DFT results

MoReTe4 (P-6m2)
functional: PBEsol+DMFT
largest lasting moment of a d shell in the paramagnet: 0.115 μB
largest instantaneous moment of a d shell: 1.800 μB
mass enhancement of the quasiparticles: 1.021

CsMg4PAs2 (P4/mmm)
functional: GGA-PBEsol
lattice constant a: 4.414 Å
lattice constant c: 10.55 Å
density: 3.320 g/cm³
mean distance to the nearest neighbour: 2.777 Å